Computed values

With r2SCAN+SOC, we obtain for the (110) surface of MnP-type PdGe (Pnma) (4.5 Å film) (remark: doubtful: it includes the strain energy of another functional's geometry) a surface energy γ of 1.22 J m-2.

With PBEsol+D3(BJ), we obtain for the Ga3AlBAs5(010) surface (Cm) (7.7 Å film) (remark: doubtful: it includes the strain energy of another functional's geometry) a surface energy γ of 0.99 J m-2.

With r2SCAN+D3(BJ)-ATM, we obtain for the Pd2PtSn2(100) surface (Cmc21) (6.5 Å film) a surface energy γ of 1.36 J m-2.

Calculations on the Ni3Sn2Sb(100) surface (Cmcm) (17.7 Å film) with DFT (PBEsol) yield a surface energy γ of 1.41 J m-2.

With PBEsol+D3(BJ), we obtain for the KTlCl4(001) surface (I41/a) (15.1 Å film) (remark: doubtful: it includes the strain energy of another functional's geometry) a surface energy γ of 0.25 J m-2.

Calculations on the (110) surface of TaSi2C3 (Cmc21) (14.8 Å film) with HSE12s (remark: doubtful: it includes the strain energy of another functional's geometry) yield a surface energy γ of 2.57 J m-2.

With r2SCAN meta-GGA, we obtain for the Tl2HgGeTe4(001) surface (I-42m) (10.5 Å film) a surface energy γ of 0.52 J m-2.

With PET-OMAD-S (machine-learned potential), we obtain for the (10-10) surface of In2GaN3 (P-3m1) (11.0 Å film) a surface energy γ of 1.95 J m-2.

Calculations on the Pt3Pd2Zn4(11-20) surface (P-3m1) (4.3 Å film) with OFR2 (remark: doubtful: it includes the strain energy of another functional's geometry) yield a surface energy γ of 1.49 J m-2.

Calculations on the Ca6PdBi2(10-10) surface (P-62m) (21.7 Å film) with DFT-LDA (remark: doubtful: it includes the strain energy of another functional's geometry) yield a surface energy γ of 0.60 J m-2.

Calculations on the (001) surface of Ti3Cu2Al4 (C2/m) (13.5 Å film) with HSE06 hybrid DFT (remark: doubtful: it includes the strain energy of another functional's geometry) yield a surface energy γ of 1.78 J m-2.

Calculations on the (110) surface of MgZr2Rh (P4mm) (9.1 Å film) with DFT (PBEsol) yield a surface energy γ of 1.69 J m-2.